Simulation summary

amorphous InGaZnO4 of low density (5.53 g/cm³), Zn atom (bonded to 5 O; 3.06 Å from the defect) at interstitial H (charge -1; as a hydroxyl; nearest metals Zn at 2.3 Å, Zn at 2.4 Å, Ga at 3.0 Å, In at 3.0 Å and Zn at 3.0 Å) by r2SCAN meta-GGA (remark: not checked against measurements; a learned potential made the glass; metals trap two of the electrons, and in HSE06 such forms are almost never as stable as charge +1; includes a lasting rearrangement of the glass; without the cell's charged background, about 0.2 eV higher per unit of positive charge; with the core hole its sign may differ) -> initial-state Zn 1s core-level shift (CLS) from the mean Zn binding energy in the defect-free film -0.32 eV, initial-state Zn 1s core-level binding energy shift relative to the same atom in the defect-free structure -0.02 eV